Simulation summary

## orthorhombic CaBa$_{2}$As$_{2}$ [#72]
r2SCAN+rVV10 results
κ$_{lat}$ along the a axis at room temperature from the phonon Boltzmann equation in r2SCAN: 1.42 W/(m K)
lattice thermal cond. κ$_{latt}$ ∥ b (T = 300 K, r2SCAN, Boltzmann eq.): 1.11 W/(m K)
lattice contribution to the c-axis thermal conductivity at room temperature from Boltzmann transport theory at the r2SCAN level: 1.67 W/(m K)
r2SCAN BTE mean free path Λ$_{50}$ at 50% thermal conductivity accumulation at room temperature: 8.7 nm
directionally averaged lattice thermal conductivity κ$_{l}$ at room temperature for a monoisotopic composition (Peierls–Boltzmann equation, r2SCAN): 1.41 W/(m K)
proportion of heat-carrying phonon scattering due to four-phonon interactions in an r2SCAN BTE calculation at room temperature: 10.5 %

## orthorhombic MgSiAsP [#24]
r2SCAN results
κ$_{lat}$ along the a axis at room temperature from the phonon Boltzmann equation in r2SCAN: 17.40 W/(m K)
lattice thermal cond. κ$_{latt}$ ∥ b (T = 300 K, r2SCAN, Boltzmann eq.): 19.09 W/(m K)
lattice contribution to the c-axis thermal conductivity at room temperature from Boltzmann transport theory at the r2SCAN level: 16.39 W/(m K)
r2SCAN BTE mean free path Λ$_{50}$ at 50% thermal conductivity accumulation at room temperature: 199.7 nm
directionally averaged lattice thermal conductivity κ$_{l}$ at room temperature for a monoisotopic composition (Peierls–Boltzmann equation, r2SCAN): 17.88 W/(m K)
proportion of heat-carrying phonon scattering due to four-phonon interactions in an r2SCAN BTE calculation at room temperature: 7.2 %

## monoclinic MnSbSe$_{2}$Cl [#12]
r2SCAN results
remark: without scattering by spins
κ$_{lat}$ along the a axis at room temperature from the phonon Boltzmann equation in r2SCAN: 0.83 W/(m K)
lattice thermal cond. κ$_{latt}$ ∥ b (T = 300 K, r2SCAN, Boltzmann eq.): 2.20 W/(m K)
lattice contribution to the c-axis thermal conductivity at room temperature from Boltzmann transport theory at the r2SCAN level: 0.81 W/(m K)
directionally averaged lattice thermal conductivity κ$_{l}$ at room temperature for a monoisotopic composition (Peierls–Boltzmann equation, r2SCAN): 1.28 W/(m K)
phonon thermal conductivity κ$_{ph}$ in the direction where it is highest, from the Boltzmann equation with r2SCAN at room temperature: 2.20 W/(m K)

## orthorhombic Cd$_{3}$TeS$_{2}$ [#43]
r2SCAN+rVV10 results
κ$_{lat}$ along the a axis at room temperature from the phonon Boltzmann equation in r2SCAN: 2.61 W/(m K)
lattice thermal cond. κ$_{latt}$ ∥ b (T = 300 K, r2SCAN, Boltzmann eq.): 2.39 W/(m K)
lattice contribution to the c-axis thermal conductivity at room temperature from Boltzmann transport theory at the r2SCAN level: 2.68 W/(m K)
r2SCAN BTE mean free path Λ$_{50}$ at 50% thermal conductivity accumulation at room temperature: 96.0 nm
directionally averaged lattice thermal conductivity κ$_{l}$ at room temperature for a monoisotopic composition (Peierls–Boltzmann equation, r2SCAN): 2.58 W/(m K)
proportion of heat-carrying phonon scattering due to four-phonon interactions in an r2SCAN BTE calculation at room temperature: 21.9 %

## trigonal GaInAu$_{2}$O$_{4}$ [#164]
r2SCAN results
κ$_{lat}$ along the a axis at room temperature from the phonon Boltzmann equation in r2SCAN: 11.75 W/(m K)
lattice thermal cond. κ$_{latt}$ ∥ b (T = 300 K, r2SCAN, Boltzmann eq.): 11.75 W/(m K)
lattice contribution to the c-axis thermal conductivity at room temperature from Boltzmann transport theory at the r2SCAN level: 21.22 W/(m K)
r2SCAN BTE mean free path Λ$_{50}$ at 50% thermal conductivity accumulation at room temperature: 56.8 nm
directionally averaged lattice thermal conductivity κ$_{l}$ at room temperature for a monoisotopic composition (Peierls–Boltzmann equation, r2SCAN): 14.95 W/(m K)
proportion of heat-carrying phonon scattering due to four-phonon interactions in an r2SCAN BTE calculation at room temperature: 12.7 %

## Ti3GeO8 [C222]
r2SCAN results
κ$_{lat}$ along the a axis at room temperature from the phonon Boltzmann equation in r2SCAN: 12.90 W/(m K)
lattice thermal cond. κ$_{latt}$ ∥ b (T = 300 K, r2SCAN, Boltzmann eq.): 8.84 W/(m K)
lattice contribution to the c-axis thermal conductivity at room temperature from Boltzmann transport theory at the r2SCAN level: 12.79 W/(m K)
r2SCAN BTE mean free path Λ$_{50}$ at 50% thermal conductivity accumulation at room temperature: 41.1 nm
directionally averaged lattice thermal conductivity κ$_{l}$ at room temperature for a monoisotopic composition (Peierls–Boltzmann equation, r2SCAN): 11.58 W/(m K)
proportion of heat-carrying phonon scattering due to four-phonon interactions in an r2SCAN BTE calculation at room temperature: 6.1 %

## KGaSb4 [Pnma]
r2SCAN results
κ$_{lat}$ along the a axis at room temperature from the phonon Boltzmann equation in r2SCAN: 0.64 W/(m K)
lattice thermal cond. κ$_{latt}$ ∥ b (T = 300 K, r2SCAN, Boltzmann eq.): 2.95 W/(m K)
lattice contribution to the c-axis thermal conductivity at room temperature from Boltzmann transport theory at the r2SCAN level: 0.66 W/(m K)
r2SCAN BTE mean free path Λ$_{50}$ at 50% thermal conductivity accumulation at room temperature: 16.2 nm
directionally averaged lattice thermal conductivity κ$_{l}$ at room temperature for a monoisotopic composition (Peierls–Boltzmann equation, r2SCAN): 1.44 W/(m K)
proportion of heat-carrying phonon scattering due to four-phonon interactions in an r2SCAN BTE calculation at room temperature: 13.2 %

## BaW2O6 [C2/m]
r2SCAN results
κ$_{lat}$ along the a axis at room temperature from the phonon Boltzmann equation in r2SCAN: 6.61 W/(m K)
lattice thermal cond. κ$_{latt}$ ∥ b (T = 300 K, r2SCAN, Boltzmann eq.): 5.91 W/(m K)
lattice contribution to the c-axis thermal conductivity at room temperature from Boltzmann transport theory at the r2SCAN level: 2.82 W/(m K)
r2SCAN BTE mean free path Λ$_{50}$ at 50% thermal conductivity accumulation at room temperature: 19.2 nm
directionally averaged lattice thermal conductivity κ$_{l}$ at room temperature for a monoisotopic composition (Peierls–Boltzmann equation, r2SCAN): 5.13 W/(m K)
proportion of heat-carrying phonon scattering due to four-phonon interactions in an r2SCAN BTE calculation at room temperature: 7.3 %

## monoclinic MoY$_{2}$O$_{6}$
r2SCAN results
κ$_{lat}$ along the a axis at room temperature from the phonon Boltzmann equation in r2SCAN: 2.83 W/(m K)
lattice thermal cond. κ$_{latt}$ ∥ b (T = 300 K, r2SCAN, Boltzmann eq.): 2.54 W/(m K)
lattice contribution to the c-axis thermal conductivity at room temperature from Boltzmann transport theory at the r2SCAN level: 3.50 W/(m K)
r2SCAN BTE mean free path Λ$_{50}$ at 50% thermal conductivity accumulation at room temperature: 18.9 nm
directionally averaged lattice thermal conductivity κ$_{l}$ at room temperature for a monoisotopic composition (Peierls–Boltzmann equation, r2SCAN): 3.02 W/(m K)
proportion of heat-carrying phonon scattering due to four-phonon interactions in an r2SCAN BTE calculation at room temperature: 5.0 %

## tetragonal SnHgAs$_{2}$ [#122]
r2SCAN+rVV10 results
remark: without scattering by electrons
κ$_{lat}$ along the a axis at room temperature from the phonon Boltzmann equation in r2SCAN: 0.97 W/(m K)
lattice thermal cond. κ$_{latt}$ ∥ b (T = 300 K, r2SCAN, Boltzmann eq.): 0.97 W/(m K)
lattice contribution to the c-axis thermal conductivity at room temperature from Boltzmann transport theory at the r2SCAN level: 0.96 W/(m K)
directionally averaged lattice thermal conductivity κ$_{l}$ at room temperature for a monoisotopic composition (Peierls–Boltzmann equation, r2SCAN): 0.97 W/(m K)
phonon thermal conductivity κ$_{ph}$ in the direction where it is highest, from the Boltzmann equation with r2SCAN at room temperature: 0.97 W/(m K)

## rhombohedral InZnPS [#160]
r2SCAN results
κ$_{lat}$ along the a axis at room temperature from the phonon Boltzmann equation in r2SCAN: 12.29 W/(m K)
lattice thermal cond. κ$_{latt}$ ∥ b (T = 300 K, r2SCAN, Boltzmann eq.): 12.29 W/(m K)
lattice contribution to the c-axis thermal conductivity at room temperature from Boltzmann transport theory at the r2SCAN level: 15.05 W/(m K)
r2SCAN BTE mean free path Λ$_{50}$ at 50% thermal conductivity accumulation at room temperature: 163.4 nm
directionally averaged lattice thermal conductivity κ$_{l}$ at room temperature for a monoisotopic composition (Peierls–Boltzmann equation, r2SCAN): 13.41 W/(m K)
proportion of heat-carrying phonon scattering due to four-phonon interactions in an r2SCAN BTE calculation at room temperature: 15.0 %

## rhombohedral PaLaS$_{4}$ [#166]
r2SCAN results
κ$_{lat}$ along the a axis at room temperature from the phonon Boltzmann equation in r2SCAN: 6.19 W/(m K)
lattice thermal cond. κ$_{latt}$ ∥ b (T = 300 K, r2SCAN, Boltzmann eq.): 6.19 W/(m K)
lattice contribution to the c-axis thermal conductivity at room temperature from Boltzmann transport theory at the r2SCAN level: 5.22 W/(m K)
r2SCAN BTE mean free path Λ$_{50}$ at 50% thermal conductivity accumulation at room temperature: 112.7 nm
directionally averaged lattice thermal conductivity κ$_{l}$ at room temperature for a monoisotopic composition (Peierls–Boltzmann equation, r2SCAN): 5.88 W/(m K)
proportion of heat-carrying phonon scattering due to four-phonon interactions in an r2SCAN BTE calculation at room temperature: 5.1 %